{"formula": "ScAuIn", "sg": "P63/mmc", "case": "(10-10) surface, 4.1 Å film", "xc": "PET-MAD-S 1.6 (machine-learned potential)", "surface energy σ [J/m2]": 1.39}
{"formula": "(110)-oriented intermetallic YSc2Al surface", "sg": "P4mm", "case": "film 7.0 angstroms in thickness", "xc": "HSE", "remark": "doubtful: it includes the strain energy of another functional's geometry", "surface energy σ [J/m2]": 1.10}
{"formula": "Zn2ZrGe2 (zinc zirconium germanide)", "sg": "Cmcm", "case": "(001) surface, film 7.6 angstroms in thickness", "xc": "HSE", "remark": "doubtful: it includes the strain energy of another functional's geometry", "surface energy σ [J/m2]": 1.30}
{"formula": "HfTiGe (hafnium titanium germanide)", "sg": "I4/mmm", "case": "(001) surface, film 22.1 angstroms in thickness", "xc": "GGA-PBEsol", "surface energy σ [J/m2]": 2.00}
{"formula": "(11-20)-oriented LaOH surface", "sg": "R-3m", "case": "film 6.0 angstroms in thickness", "xc": "MACE-MPA-0 (machine-learned potential)", "surface energy σ [J/m2]": 0.88}
{"formula": "(101)-oriented intermetallic Sr5AgZn4 surface", "sg": "P4/mmm", "case": "film 7.5 angstroms in thickness", "xc": "r²SCAN", "surface energy σ [J/m2]": 0.68}
{"formula": "(100)-oriented intermetallic Ni2AuCu surface", "sg": "I-4m2", "case": "film 3.7 angstroms in thickness", "xc": "HSE", "remark": "doubtful: it includes the strain energy of another functional's geometry", "surface energy σ [J/m2]": 1.23}
{"formula": "(100)-oriented intermetallic Rh2AgSn2 surface", "sg": "P4/mbm", "case": "film 11.3 angstroms in thickness", "xc": "r²SCAN", "surface energy σ [J/m2]": 1.56}